Simulation summary

rock-salt TaC (Fm-3m), V substituting for Ta, 1 in 16 | GGA-PBEsol | density of states within about 0.4 eV of the Fermi energy: 0.346 states/eV per atom
WC-type NNb, Zr-for-Nb substitution, substituted fraction x = 1/18 | SCAN | density of states within about 0.4 eV of the Fermi energy: 0.168 states/eV per atom
ordered TiSi0.5Ge0.5 (Pmmm), neutral Ge-site vacancy, cell size N_atoms = 32 | GGA-PBE | density of states within about 0.4 eV of the Fermi energy: 0.748 states/eV per atom
ordered In0.5Al0.5As0.5Sb0.5 (R3m), Ge-for-Al substitution, substituted fraction x = 1/7 | GGA-PBE | density of states within about 0.4 eV of the Fermi energy: 0.141 states/eV per atom
ordered Hf0.75Zr0.25N (Pmmm), C-for-N substitution (site 1 of 3), 25% C substitution | LDA | density of states within about 0.4 eV of the Fermi energy: 0.280 states/eV per atom
BiPd (P63/mmc), Sb substituting for Bi, 6.25% Sb | GGA-PBE | density of states within about 0.4 eV of the Fermi energy: 0.506 states/eV per atom
tin arsenide (Sn4As3) (R-3m), neutral Sn self-interstitial, cell size N_atoms = 28 | r²SCAN+rVV10 | density of states within about 0.4 eV of the Fermi energy: 0.309 states/eV per atom
NbS2Te2W, nanosheet | rSCAN | density of states within about 0.4 eV of the Fermi energy: 0.554 states/eV per atom
A15 AuTa3 | GGA-PBEsol (remark: doubtful) | density of states within about 0.4 eV of the Fermi energy: 1.083 states/eV per atom
ordered Hf0.5Zr0.25Ti0.25Si (Pm), neutral Hf-site vacancy (site 1 of 2), cell size N_atoms = 32 | GGA-PBEsol | density of states within about 0.4 eV of the Fermi energy: 0.403 states/eV per atom
D019 Al3Y | GGA-PBEsol | density of states within about 0.4 eV of the Fermi energy: 0.337 states/eV per atom
ordered Sn0.375Si0.625 (P1), Al-for-Si substitution (site 4 of 5), substituted fraction x = 1/20 | LDA | density of states within about 0.4 eV of the Fermi energy: 0.148 states/eV per atom
ordered MoSSe0.25Te0.75 (P3m1) | LDA | density of states within about 0.4 eV of the Fermi energy: 0.078 states/eV per atom
AuCu (P-6m2) | WC (remark: doubtful) | density of states within about 0.4 eV of the Fermi energy: 0.262 states/eV per atom
PtSSe, As substituting for S in a sheet, 8.33% As | optB88-vdW | density of states within about 0.4 eV of the Fermi energy: 0.274 states/eV per atom
intermetallic CsBa2 (P63/mmc) | MS2 | density of states within about 0.4 eV of the Fermi energy: 1.507 states/eV per atom
titanium tantalum niobium nitride (TiTaNb2N4) (P3m1), Bi-for-Ta substitution, substituted fraction x = 1/4 | GGA-PBEsol | density of states within about 0.4 eV of the Fermi energy: 0.321 states/eV per atom
PdAs2 (Pa-3) | optB88-vdW | density of states within about 0.4 eV of the Fermi energy: 0.254 states/eV per atom
beta-AuSe, Zn-for-Au substitution (4-fold site), substituted fraction x = 1/16 | r²SCAN+D3(BJ)-ATM (remark: doubtful: it relaxed to a cell whose proportions differ from the given one's by over 8%) | density of states within about 0.4 eV of the Fermi energy: 0.142 states/eV per atom
C15 Ni2Zr, Fe-for-Ni substitution, 6.25% Fe substitution | LDA | density of states within about 0.4 eV of the Fermi energy: 1.025 states/eV per atom
C15 CaIr2 (Fd-3m), neutral Ca-site vacancy, cell size N_atoms = 24 | GGA-PBEsol | density of states within about 0.4 eV of the Fermi energy: 0.928 states/eV per atom
hafnium titanium nitride (Hf2Ti5N7) (P-1), Sn-for-Ti substitution (site 3 of 3), substituted fraction x = 1/10 | GGA-PBEsol | density of states within about 0.4 eV of the Fermi energy: 0.379 states/eV per atom
platinum palladium silicide (Pt3PdSi4) (Pmc21), Ga-for-Pt substitution (site 1 of 3), 16.7% Ga substitution | LDA | density of states within about 0.4 eV of the Fermi energy: 0.317 states/eV per atom
intermetallic PdPb2 (I4/mcm), neutral Pb-site vacancy, cell size N_atoms = 24 | r²SCAN | density of states within about 0.4 eV of the Fermi energy: 0.465 states/eV per atom